Simulation summary

Calculations on a surface Si atom (bonded to 3 N, and to Cl of the adsorbate; 0.3 Å below the adsorbate-free surface's top heavy atom; one of 2 alike) beside intact adsorbed SiHCl3 on bare (0001)-oriented β-Si3N4 surface (at a coverage of 0.67/nm²) with HSE06 ΔSCF on r2SCAN+rVV10 geometries (remark: its lab check passed, but had no case like this; the surface is metastable, as it has a lower form; at best metastable, as a reacted form is lower) yield a core-level Si 2p3/2 binding energy (from the vacuum level of the adsorbate-free surface, calibrated to one measured line) of 107.13 eV and a core-level Si 2p3/2 binding-energy shift (relative to the substrate's own line) of 0.31 eV.
Calculations on a surface Si atom (bonded to 3 Si, and to Cu of the adsorbate; 0.1 Å below the adsorbate-free surface's top heavy atom) beside the adsorbed product of the step Si-H* + Cu(dmap)2 → Si-Cu(dmap)* + Hdmap (dmap = 1-dimethylamino-2-propoxo) on H-terminated Si(100)-(2×1) (one H per dimer atom) (at a coverage of 0.85/nm²) with PBEsol ΔSCF on r2SCAN+rVV10 geometries (remark: its lab check passed, but had no case like this; the product may have lower forms) yield a core-level Si 2p3/2 binding energy (from the vacuum level of the adsorbate-free surface, calibrated to one measured line) of 103.81 eV and a core-level Si 2p3/2 binding-energy shift (relative to the substrate's own line) of -0.19 eV.
With HSE06 ΔSCF on r2SCAN+rVV10 geometries, we obtain for a surface Si atom (bonded to Si and 2 Ge, and to C of the adsorbate; 0.5 Å below the adsorbate-free surface's top heavy atom) beside intact adsorbed C2H4 on bare Si0.5Ge0.5(100), with buckled dimers (p(2×2)) (coverage 0.82 per nm²) (remark: one random arrangement of the alloy) a core-level Si 2p3/2 binding energy (from the vacuum level of the adsorbate-free surface, calibrated to one measured line) of 103.99 eV and a core-level Si 2p3/2 binding-energy shift (relative to the substrate's own line) of -0.23 eV.